First-principles data

Within r2SCAN, the (11-22) surface of Nb5N6 (space group P63/mcm) is found to have a workfunction of 4.03 eV.

The (110) surface of RhBe (space group Pm-3m) was studied in r2SCAN, where its workfunction equals 4.89 eV.

the Ir$_{2}$Tb$_{2}$Ge(001) surface (space group C2/c, no. 15) was studied in r2SCAN, where its workfunction equals 3.23 eV.

the Nb$_{2}$Ti(010) surface (space group Cmcm, no. 63) was studied in PBEsol, where its workfunction equals 4.43 eV.